Simulation summary

Task: estimate the LAK on r2SCAN geometries result for an O atom (bonded to 1 In, 2 Ga and 1 Zn at 1.89 to 2.46 Å) in In-Ga-Zn oxide (amorphous, 2:1:2 metal atomic ratio) (quenched sample no. 4, free of defects) (remark: such values missed their lab check; a learned potential made the glass).
Answer: electric quadrupole coupling constant C_Q of the O-17 nucleus 3.53 MHz

Q: What does HSE give for O interstitial near the amorphous Al2O3/amorphous InGaZnO4 interface (0.8 Å into the amorphous InGaZnO4 from interface 1, bonded to 1 O at charge +2, bonded to 1 Al + 1 Ga + 1 Zn at charge -2) (remark: one site in one model; includes a wider rearrangement of the stack; the defect moves or rebonds away from this site; not converged with the cell's size; this method missed its lab check; includes rebonding)?
A: The 1D configuration coordinate offset ΔQ, charge states +1/-2 is 36.1 amu^½ Å.

Task: estimate the ωB97M-V//r2SCAN+rVV10 result for the etch step (*O)2SiF2 + HF(g) + HF(g) → (*O)SiF3 + *OH + HF(g) (HF breaking the Si-O back bond, with a second HF as the proton's relay; once the site has reacted with 1 HF) on amorphous SiO2 with an OH coverage of 4.1 nm⁻² (site with one Si atom initially bonded to two F (1.57, 1.58 Å) and two O (1.59, 1.61 Å), 1.45 nm² surface cell) (remark: r2SCAN+rVV10 missed its lab check on barriers; one patch of a glass that a learned potential made; one site of one small amorphous model; the surface is metastable, as it has a lower form).
Answer: activation energy Ea, referenced to the adsorbed state 1.36 eV, transition-state energy vs. reactants at infinite separation 0.17 eV and ETS − E_products(ads) 1.29 eV

Task: estimate the ωB97M-V/SMD//B3LYP-D4 with no outer waters result for the aqueous conversion of [Sn(NH3)2(H2O)2]²⁺ (distorted seesaw, singlet) to [Sn(NH3)2(H2O)]²⁺ (trigonal pyramidal, singlet) (equation balanced using liquid H2O) (remark: not checked against measurements).
Answer: ΔG⦵ at 25 °C 8.5 kJ mol⁻¹

Q: What does transition-state theory on optB88-vdW//r2SCAN+rVV10 give for the reaction Ru(EtCp)2 → C14H17Ru* + H* (by C-H scission, on the surface's metal atoms; Ru(EtCp)2 = bis(ethylcyclopentadienyl)ruthenium) at a full inhibitor layer of (dimethylamino)trimethylsilane (bound by SiMe3(NMe2) + H* → SiC3H9* + C2H7N; 2.5 per nm²), less one molecule per cell, on disordered RuO2 layer on Ru(0001), with 3.8 OH per nm² (a model of ruthenium's native oxide) (1.57 nm² cell, gas at 10 Pa) (remark: not checked against measurements; from a constrained structure, not a true saddle; its electronic state is in doubt; one patch of a glass that a learned potential made; with estimated vibrations)?
A: The Arrhenius Ea of the reaction from the adsorbed state at 250 °C is 0.81 eV, the log10[k(250 °C)/s⁻¹] for the adsorbed precursor state reacting is 4.8 and the log10 of the site-normalised forward rate (s⁻¹) at 250 °C, reverse step neglected is 0.1.

Task: estimate the r²SCAN result for an O atom (bonded to 2 In and 1 Ga; 2.60 Å from the defect) at interstitial H (charge +1; as a hydroxyl; nearest metals Ga at 2.5 Å, In at 2.7 Å, Zn at 3.0 Å, In at 3.2 Å and Ga at 3.6 Å) in amorphous InGaZnO4 quenched at 270 K/ps (remark: such values missed their lab check; a learned potential made the glass).
Answer: electric quadrupole coupling constant C_Q of the O-17 nucleus 5.21 MHz and EFG asymmetry parameter η 0.41

Q: What does PBEsol on HSE06 geometries give for the v_Zn–H_i complex in wurtzite zinc monoxide (P63mc) (charge +1, spin 1, about Cs symmetry, nucleus: O with 3 Zn at 2.01 to 2.02 Å, with the most spin, mean of 2 alike)?
A: The isotropic ¹⁷O hyperfine constant A_iso is -7.79 MHz, the ¹⁷O anisotropic HFCC A_aniso (A∥ = A_iso + 2A_aniso) is -24.5 MHz, the eQV_zz/h at the ¹⁷O nucleus is -2.16 MHz and the atomic spin population (Voronoi partitioning) is 0.379 electrons.

Q: What does HSE06 at r2SCAN's lattice give for the v_As–H_i complex in cubic aluminium arsenide (charge -2, Cs symmetry, local vibrational mode: the highest of 4, mainly a stretch of Al-H) (remark: rough, as the stretch pulls hard on its neighbours)?
A: The ω_harm (64-site cell, 1 k-point) is 1853 1/cm.

Q: What does PBE0-D3(BJ)//ωB97X-D3(BJ) give for the gas-phase dissociative electron attachment e⁻ + Zr(vinyl)(OMe)3 → Zr(vinyl)(OMe)2⁻ (rearranged) + OCH3 (remark: not checked against measurements; a ground state's spin is unsure)?
A: The minimum energy thermochemically required for the reaction at 0 K is 4.62 eV.

Task: estimate the scalar-relativistic LDA result for an isolated pair of neutral Ta and Tl atoms (lowest electronic state found, head-on collision, by centre-of-mass energy) (remark: not checked against measurements; lacks spin-orbit coupling, which matters here).
Answer: apsis of the collision at 1 eV 2.098 Å, apsis of the collision at 3 eV 1.988 Å, apsis of the collision at 10 eV 1.796 Å, apsis of the collision at 30 eV 1.556 Å and apsis of the collision at 100 eV 1.269 Å

Q: What does HSE06 on r2SCAN geometries give for a Ga atom (with a share of the trapped electrons; neighbours O at 1.86, 1.90 and 1.99 Å; nearest metal In at 2.55 Å; 1.61 Å from the defect) at an O vacancy (charge 0; the missing O was bonded to 1 In and 2 Ga; nearest metals Ga at 1.6 Å, In at 2.2 Å, Ga at 3.1 Å, Ga at 3.7 Å and In at 3.8 Å) in amorphous In-Ga-O with In:Ga = 1:1 (remark: such values missed their lab check; a learned potential made the glass)?
A: The quadrupole interaction constant C_Q of the ⁷¹Ga nucleus is -25.1 MHz and the EFG asymmetry parameter η is 0.54.

Q: What does r2SCAN+rVV10 give for the reaction O-[C4H12NSi]* + Ru(EtCp)2 → O-Ru(EtCp)* + [C4H12NSi]EtCp (Ru(EtCp)2 = bis(ethylcyclopentadienyl)ruthenium) at a full inhibitor layer of bis(dimethylamino)dimethylsilane (bound by SiMe2(NMe2)2 + H* → SiC4H12N* + C2H7N; 2.0 per nm²), less one molecule per cell, on β-Si3N4(0001) with 6.0 OH and 6.0 NH per nm² (1.50 nm² cell) (remark: not checked against measurements; from a constrained structure, not a true saddle; the slab has a lower form)?
A: The ETS − E(separated reactants) is 5.07 eV and the activation energy Ea referenced to the adsorbed state is 6.22 eV.